{"compound": "ScAgGe", "space_group": "P-62m", "method": "r2SCAN+SOC", "volume [A^3/atom]": 18}
{"compound": "rhombohedral Ti-Co-Al compound TiCoAl2", "space_group": "R-3m, no. 166", "method": "GGA-PBEsol", "DOS within ~0.2 eV of EF [states/eV per atom]": 1.095, "mean magnitude of the group velocity on the Fermi surface [10⁵ m/s]": 2.433, "electron spin polarization in an energy window around EF [%]": -22.14, "largest on-site spin moment [μB]": 0.689}
{"compound": "monoclinic La-Pt-Au compound La8PtAu2(110)", "space_group": "C2/m, no. 12", "system": "10.0 Å thick layer", "method": "BLYP", "work function Φ [eV]": 1.6}
{"compound": "hexagonal Hf-Zr compound Hf2Zr7(10-10)", "space_group": "P-62m, no. 189", "system": "14.9 Å thick layer", "method": "r2SCAN meta-GGA", "work function Φ [eV]": 4.2}
{"compound": "cubic Nb-V-Mo compound Nb2VMo", "space_group": "F-43m, no. 216", "method": "WC", "DOS within ~0.2 eV of EF [states/eV per atom]": 1.211, "mean magnitude of the group velocity on the Fermi surface [10⁵ m/s]": 4.892}
{"compound": "trigonal palladium nickel germanide (PdNiGe)", "space_group": "P31m, no. 157", "system": "Sn incorporated on the Ge sublattice (Sn_{Ge}) (next to 6 Ni and 3 Pd), substituted fraction x = 1/9", "method": "MS1", "DOS within ~0.4 eV of EF [states/eV per atom]": 0.321}
{"compound": "NbNi2Al", "space_group": "P4/mmm", "method": "HSE06 hybrid DFT", "remark": "doubtful: it includes the strain energy of another functional's geometry", "enthalpy of formation [eV atom⁻¹]": -0.4}
{"compound": "orthorhombic In2N4SiZn", "space_group": "Fmm2, no. 42", "method": "SevenNet-l3i5 (machine-learned potential)", "volume [A^3/atom]": 13}
{"compound": "monoclinic vanadium oxide (V2O3)", "space_group": "C2/m, no. 12", "system": "(001)-oriented surface, 12.9 Å thick layer", "method": "r2SCAN meta-GGA", "remark": "doubtful", "largest on-site spin moment [μB]": 1.661}
{"compound": "2H-Te2W", "system": "Sc incorporated on the W sublattice (Sc_{W}), substituted fraction x = 1/8", "method": "r2SCAN+rVV10", "lattice parameter a [Å]": 3.579, "c-axis lattice parameter [Å]": 14.18, "⟨d⟩ from the doped site to its 6 NNs [Å]": 2.834, "change in average atomic volume [%]": 2.119}
{"compound": "tetragonal Mg-In-Sn-Bi compound MgInSnBi(110)", "space_group": "P4mm, no. 99", "system": "14.6 Å thick layer", "method": "GGA-PBEsol", "remark": "doubtful", "DOS within ~0.2 eV of EF [states/eV per atom]": 0.438}
{"compound": "Fe-Ga compound Fe3Ga", "system": "thin film exposing the (10-10) face, thickness: approx. 13 Å", "method": "r2SCAN meta-GGA", "work function Φ [eV]": 4.5}